First-principles data

3C-silicon carbide, Cl on the C site, spin-polarized, total moment 0 μB at charge state +3 and 1 μB at charge state +2 / DD-r2SCAN / mass-weighted displacement ΔQ between the charge states (+3/+2): 0.31 amu^½ Å / largest displacement of an atom between the charge states (+3/+2): 0.02 Å
monoclinic hafnia in P2_1/c, monoclinic, S–vacancy complex (S(O)–V(Hf)), charge -1, spin 1/2, on the O site with 3 Hf at a mean 2.08 Å, about C1 symmetry, nucleus: O with 1 S at 1.61 Å and 2 Hf at 2.12 to 2.32 Å, 1.61 Å from the atom with the most spin / r2SCAN on HSE06 geometries (remark: this charge is never the stable one) / quadrupole coupling eQVzz/h of ¹⁷O: -9.42 MHz / net spin on the atom (in its Voronoi cell): 0.099 electrons
(101) face of α-cristobalite (SiO2) bearing 4.9 single silanols (≡Si–OH) per square nanometre, reaction O-H* + In(NMe2)3 → O-In(NMe2)2* + HNMe2 (first ligand exchange), computational cell spanning 1.63 nm^2 / r2SCAN+rVV10 (remark: this method missed its lab check on barriers; no saddle was found; other bonds change too) / overall barrier (largest rise from any state to a later one, desorption included): 1.00 eV
subsurface interstitial F under the stepped Ir(211) surface, 1.4 F atoms/nm², most stable site 2.15 to 4.3 Å deep / rev-vdW-DF2 (remark: metastable, as a structure with a displaced host atom lies over 1 eV lower) / vibrational frequency of F in the fixed host (lowest of three modes): 394 cm⁻¹ / vibrational frequency of F in the fixed host (middle of three modes): 413 cm⁻¹ / vibrational frequency of F in the fixed host (highest of three modes): 487 cm⁻¹
tin-doped ZrO2 in the polar Pca2_1 phase, Sn on 6.25% of cation sites, uniform switching with polar-spacer interchange, (111) film, ε_biax = 0%, one quasirandom Zr30Sn2O64 cell / r2SCAN (remark: the same calculation in r2SCAN+rVV10 missed its lab check; real films switch at far lower fields) / intrinsic coercive field from the path's steepest slope (forward): 9.5 MV/cm / intrinsic coercive field from the path's steepest slope (backward): 9.5 MV/cm
O_i near the SiO2/Si(001) interface, biaxially stretched by 1.5%, d = 5.1 Å into a-SiO2 (interface 2), coordination 1 O + 1 Si for charge 0 and 2 Si for charge -2 / HSE06 (remark: one site in one model; the defect moves or rebonds away from this site; not converged with the cell's size; its depth differs with its charge; this method missed its lab check; includes rebonding) / mass-weighted displacement ΔQ between the charge states (-1/-2): 19.6 amu^½ Å
the gas-phase abstraction Ni(tmeda)Cl2 + O → Ni(CH3N(CH2)CH2CH2N(CH3)CH3)Cl2 + OH, tmeda: tetramethylethylenediamine / ωB97X-D3(BJ) / O-H distance (new bond in the second product): 0.98 Å / O-H Mayer bond order (new bond in the second product): 0.99 / Hirshfeld charge on the O in the second product: -0.17 e
freestanding Hf0.5Zr0.5O2 membrane with (101) faces and 8 cation layers, derived from the centrosymmetric Pbcn polymorph, cations ordered in alternating Hf and Zr planes, 3 H2O added to each face of the 41 Å² surface cell, Miller indices for a 4.9 × 5.7 × 5.2 Å cell / one-shot HSE06 on r2SCAN+rVV10 orbitals and geometries (remark: not checked against measurements) / energy relative to the bulk monoclinic (P21/c) phase and free H2O at 0 K: 70.8 meV per cation / energy of the crystal that it was cut from relative to the bulk monoclinic (P21/c) phase: 82.2 meV per cation
(010)-oriented β-Ga2O3 with a hydroxylated surface (terminal OH: 5.8 × 10¹⁴ cm⁻², bridging OH: 5.8 × 10¹⁴ cm⁻²), C atom (in C11H25HfN3; bonded to 3 H and N; C-N 1.45 Å; one of 5 alike) of reacted HfCp(NMe2)3 (turned into C11H25HfN3 (with H2 from the slab, on O)), adsorbate coverage of 0.73 per nm² / HSE06 ΔSCF on r2SCAN+rVV10 geometries (remark: its lab check passed, but had no case like this; other products may be lower) / core-level C 1s binding energy (from the vacuum level of the adsorbate-free surface, calibrated to one measured line): 291.00 eV
reaction H2O2* → 2 OH* on Rh(111) precovered with 1.3 hfac per nm², 1.57 nm² cell, hfac: hexafluoroacetylacetonate / rev-vdW-DF2 (remark: not checked against measurements; an adsorbed state may be short-lived) / reaction energy (each species adsorbed separately): -2.78 eV
rutile TiO2 with 1 Lu for Ti and 1 Ta for Ti in 16 formula units, lowest arrangement found, stress-free, space group Cm, the ideal rutile cell's axes a ≤ b / PBEsol (remark: the same calculation in PBEsol on the r2SCAN+rVV10 structure missed its lab check; the rutile cell can't hold a distortion that may lower it) / optical permittivity along a: 6.86 / optical permittivity along b: 6.86 / optical permittivity along c: 8.00
formation of NO* and N* from N2O* on the Mo(110) slab with Cp preadsorbed at a surface density of 2.3 nm⁻², periodic surface cell of 1.75 square nanometres / harmonic transition-state theory on optB88-vdW//rev-vdW-DF2 (remark: the same calculation in rev-vdW-DF2 missed its lab check on clean surfaces' barriers) / log10 of the backward rate constant in s⁻¹ (300 °C, per site at unit coverages): -8.3 / log10 of the reaction probability per collision from the gas (300 °C, if the layer doesn't block it): 0.0
a-Ga-Zn-O (cation ratio Ga:Zn = 1:1), Ga atom (bonded to 4 O; 3.52 Å from the defect) at interstitial H (charge -1; as H on metal; nearest metals Zn at 1.6 Å, Zn at 1.7 Å, Ga at 2.8 Å, Ga at 3.3 Å and Zn at 3.4 Å) / HSE06 on r2SCAN geometries (remark: such values missed their lab check; a learned potential made the glass; usually not the lowest form at this charge; includes a lasting rearrangement of the glass) / quadrupole coupling C_Q of ⁷¹Ga: 20.1 MHz
isolated Al adatom on monolayer WS2 under 3% biaxial tensile strain / transition-state theory on HSE06//r2SCAN+rVV10 with r2SCAN+rVV10's prefactor (remark: the same calculation in r2SCAN+rVV10 missed its lab check on barriers; the program warned about an electronic state; may depend on the cell and k-mesh) / rate per path of hopping in the easiest direction (25 °C): 1.2e+08 s⁻¹ / rate per path of hopping in the easiest direction (100 °C): 9.7e+08 s⁻¹ / rate per path of hopping in the easiest direction (250 °C): 1.1e+10 s⁻¹ / rate per path of hopping in the easiest direction (400 °C): 4.1e+10 s⁻¹
Zn2SnO4 in P4122, interstitial As / G0W0 from r2SCAN + r2SCAN relaxation energies (remark: a lower state may be missing; the guest may have taken a host atom's site; an unsure finite-size correction; the host's gap may be too narrow; not converged with the cell's size; not checked against measurements) / transition level above valence band (+5/+3): 1.59 eV
HN(CH3)2(ads) on NiAl(100) with Al termination / detailed balance with unit sticking on RPBE//rev-vdW-DF2 (remark: the same calculation in rev-vdW-DF2 missed its lab check on binding energies) / log10 of the desorption rate constant in s⁻¹ (200 °C): 10.4 / log10 of the desorption rate constant in s⁻¹ (300 °C): 11.5 / log10 of the desorption rate constant in s⁻¹ (400 °C): 12.3
amorphous oxide with a metal composition of In:Ga:Zn = 5:1:3, O atom (bonded to 2 In and 2 Zn at 1.97 to 2.16 Å), pristine structure from quench run 5 / HSE06 on r2SCAN geometries (remark: such values missed their lab check; a learned potential made the glass) / quadrupole coupling C_Q of ¹⁷O: -1.78 MHz
NbSi2 (niobium disilicide) in P6_222, hexagonal, vacancy-assisted Zr migration, replacing niobium, with a niobium-site vacancy as its partner / r2SCAN / Bader charge of Zr (in the lowest state): 1.36 e / magnetic moment of Zr (in the lowest state): 0 μB / relaxation volume (in the lowest state): 0.8 Å³ / shortest Zr-Si distance (in the lowest state): 2.65 Å / shortest Zr-Nb distance (in the lowest state): 3.23 Å
additional N atom in a-Ir45Ta55, mean of per-cell values, equilibrium occupation probability of 0.5 for the minimum-energy site, ideal gaseous N2 / PBEsol on rescaled r2SCAN geometries (remark: not checked against measurements; a learned potential made the glass) / log10 of the gas pressure in bar (25 °C): -85.8 / log10 of the gas pressure in bar (100 °C): -66.7 / log10 of the gas pressure in bar (400 °C): -33.0
SiH2Cl2 adsorbed on OH-terminated Si(111), with one OH on each top Si atom, associative (non-dissociative) adsorption at 0.87 nm⁻² / RPBE-D3//r2SCAN+rVV10 (remark: not checked against measurements; an idealized termination) / adsorption energy (negative if bound): -0.28 eV
amorphous oxide with a metal composition of In:Ga:Zn = 2:1:3, O atom (bonded to 1 In and 2 Zn at 1.88 to 2.06 Å), pristine structure from quench run 3 / r2SCAN (remark: such values missed their lab check; a learned potential made the glass) / quadrupole coupling C_Q of ¹⁷O: 5.20 MHz / field-gradient asymmetry η: 0.69
amorphous In2O3, In atom (bonded to 5 O; 2.72 Å from the defect) at interstitial H (charge -1; as a hydroxyl; nearest metals In at 2.6 Å, In at 2.7 Å, In at 2.7 Å, In at 2.8 Å and In at 2.9 Å) / HSE06 on r2SCAN geometries (remark: such values missed their lab check, which had only other elements; a learned potential made the glass; it may ionize in a larger cell; metals trap two of the electrons, and in HSE06 such forms are almost never as stable as charge +1; includes a lasting rearrangement of the glass) / quadrupole coupling C_Q of ¹¹⁵In: -205 MHz
amorphous HfO2 between W(110) electrodes with 6.2 more O per nm², O atom (bonded to 2 Hf at 2.10 to 2.25 Å and 2 W at 2.14 to 2.28 Å; 2.9 Å from the defect's centre; 1.7 Å into the amorphous HfO2 from the electrode's outer plane) at interstitial H (1.2 Å outside the electrode's outer plane) in a stack / LAK ΔSCF on r2SCAN geometries (remark: atoms' shifts narrowly missed their lab check; one small model of the interface; the stack has a lower, rebuilt form) / core-level O 1s binding-energy shift (relative to the same atom without the defect): -0.20 eV
AuAl2 (purple plague) in Fm-3m, cubic, vacancy-assisted Li migration, replacing aluminum, with an aluminum-site vacancy as its partner / RPBE on r2SCAN geometries (remark: not checked against measurements; activation energies built on it missed their lab check) / migration barrier (in all three dimensions): 0.99 eV / top of the highest hop in which the guest moves (above the lowest guest-vacancy pair): 0.55 eV